Calculated properties

At the r²SCAN level, aluminum impurity atoms dissolved in molybdenum monophosphide (MoP) (P-6m2) (rich limits set by the pure elements or spontaneous vacancies, ignoring other compounds) (remark: this method missed its lab check; this route is in doubt) shows an activation energy for Mo-vacancy-mediated diffusion at equilibrium under Mo-rich conditions, referenced to the most stable site of 7.93 eV and an equilibrium E_a for Mo-vacancy-assisted diffusion from the ground-state site, P-rich of 4.54 eV. According to optB86b-vdW on r2SCAN geometries, cobalt impurity atoms dissolved in dimolybdenum nitride (Mo2N) (I41/amd) (rich limits set by the pure elements or spontaneous vacancies, ignoring other compounds) (remark: the same calculation in r2SCAN missed its lab check; the host's order may not be its lowest; the perfect host can distort, which makes this less sure; may not be converged with the cell's size; this route is in doubt) has an activation energy for Mo-vacancy-mediated diffusion at equilibrium under Mo-rich conditions, referenced to the most stable site of 2.79 eV and an equilibrium E_a for Mo-vacancy-assisted diffusion from the ground-state site, N-rich of 2.54 eV. According to r²SCAN, tungsten impurity atoms dissolved in molybdenum mononitride (MoN) (Pnma) (rich limits set by the pure elements or spontaneous vacancies, ignoring other compounds) (remark: this method missed its lab check; the perfect host can distort, which makes this less sure; this route is in doubt) has an activation energy for Mo-vacancy-mediated diffusion at equilibrium under Mo-rich conditions, referenced to the most stable site of 3.59 eV and an equilibrium E_a for Mo-vacancy-assisted diffusion from the ground-state site, N-rich of 2.57 eV.